[PBEsol] tetragonal AlRuNi2C (space group P4/mmm): density of states within about 0.2 eV of the Fermi level = 0.495 states/eV per atom, shear modulus (Hill average) = 103.3 GPa, Young's modulus (Hill average) = 271.2 GPa, elastic constant C11 = 395.1 GPa, elastic constant C12 = 170.5 GPa, elastic constant C13 = 129.4 GPa
[WC] NbWTe4, sheet: density of states within about 0.2 eV of the Fermi level = 0.696 states/eV per atom
[OFR2] cubic Co3Ga (space group Pm-3m), +2% (001) biaxial strain, out-of-plane dimension fixed: density of states within about 0.2 eV of the Fermi level = 0.882 states/eV per atom, mean Fermi velocity = 2.250 10⁵ m/s, spin polarisation near the Fermi level = -77.78 %, largest spin moment on one atom = 1.461 μB, energy relative to the unstrained cell = 8.320 meV/atom, mean in-plane stress, positive in tension = 7.436 GPa
[r2SCAN] tetragonal TiRh, +1% equibiaxial strain in (001): density of states within about 0.2 eV of the Fermi level = 1.211 states/eV per atom, mean Fermi velocity = 3.601 10⁵ m/s, mean in-plane stress, positive in tension = 1.743 GPa
[HSE06] cubic NbCoCu4 (space group F-43m), +3% equibiaxial strain in (001) (remark: doubtful: the average over energy may be far from the value at the Fermi level itself, and can even change the other way): density of states within about 0.2 eV of the Fermi level = 0.169 states/eV per atom
[OFR2] tetragonal Y4CuZn (space group P4/mmm), constrained to the Y4AgZn lattice: density of states within about 0.2 eV of the Fermi level = 1.269 states/eV per atom
[WC] orthorhombic Sr2LiAuIn4 (space group Amm2): density of states within about 0.2 eV of the Fermi level = 0.415 states/eV per atom
[LDA] tetragonal Ca4Zn2N2BiSb (space group P4/mmm), [001]–[110] shear strain: +4.5%: density of states within about 0.2 eV of the Fermi level = 0.117 states/eV per atom
[PBEsol] trigonal VWZn (space group P3m1): density of states within about 0.2 eV of the Fermi level = 0.744 states/eV per atom, mean Fermi velocity = 3.073 10⁵ m/s
[r2SCAN+D3(BJ)] rhombohedral Pd2S3 (space group R-3m), at 4.5 GPa: density of states within about 0.2 eV of the Fermi level = 0.271 states/eV per atom
[BEEF-vdW] cubic VCrFe4 (space group F-43m) (remark: doubtful): density of states within about 0.2 eV of the Fermi level = 1.116 states/eV per atom, spin polarisation near the Fermi level = -1.14 %, largest spin moment on one atom = 2.178 μB
[MS2] cubic K2BiRuO6 (space group Fm-3m), constrained to the K2NbRuO6 lattice: density of states within about 0.2 eV of the Fermi level = 0.192 states/eV per atom, spin polarisation near the Fermi level = 84.42 %, largest spin moment on one atom = 1.831 μB
[r2SCAN+SOC] monoclinic Hf3Si5Ge (space group C2): density of states within about 0.2 eV of the Fermi level = 0.333 states/eV per atom
[LAK] hexagonal Pt2Si3 (space group P6_3/mmc), at 8 GPa: density of states within about 0.2 eV of the Fermi level = 0.229 states/eV per atom
[r2SCAN+rVV10] La2NiVO6 (space group R-3) (remark: doubtful: the run may have ended in a false, metastable or unconverged electronic or spin state): density of states within about 0.2 eV of the Fermi level = 0.468 states/eV per atom, spin polarisation near the Fermi level = -100 %
[PBEsol+SOC] tetragonal Yb2Sc2O (space group P4/mmm), at 8 GPa: density of states within about 0.2 eV of the Fermi level = 1.111 states/eV per atom